{"formula": "PuCa₂Cs₃O₆", "sg": "C2/m, no. 12", "xc": "r2SCAN", "calculated band gap [eV]": 1.0}
{"formula": "YSrBaSbO₆", "sg": "P222, no. 16", "xc": "HSE06", "calculated band gap [eV]": 5.6}
{"formula": "Ga₄La₃Si₂", "sg": "C2/m, no. 12", "xc": "r2SCAN", "calculated band gap [eV]": 0.0}
{"formula": "Pt₄Rh₄W", "sg": "I4/mmm, no. 139", "xc": "r2SCAN", "calculated band gap [eV]": 0.0}
{"formula": "double perovskite NbScBa₂O₆", "sg": "Fm3̄m, no. 225", "xc": "HSE06", "calculated band gap [eV]": 4.2}
{"formula": "Cu5Au7", "sg": "C2/m", "xc": "r2SCAN", "calculated band gap [eV]": 0.0}
{"formula": "NaHAt", "sg": "P1̄, no. 2", "xc": "HSE06", "calculated band gap [eV]": 4.1}
{"formula": "Ca₄S₃", "sg": "R3̄m, no. 166", "xc": "HSE06", "calculated band gap [eV]": 0.0}
{"formula": "Ti3Mn8Ga", "sg": "Cm", "xc": "r2SCAN", "calculated band gap [eV]": 0.0}
{"formula": "NiK₂IO₆", "sg": "C2/m, no. 12", "xc": "HSE06", "calculated band gap [eV]": 2.8}
{"formula": "Ni₂ScSb", "sg": "P6₃/mmc, no. 194", "xc": "HSE06", "calculated band gap [eV]": 0.0}
{"formula": "GaFe₃As", "sg": "P6̄m2, no. 187", "xc": "r2SCAN", "calculated band gap [eV]": 0.0}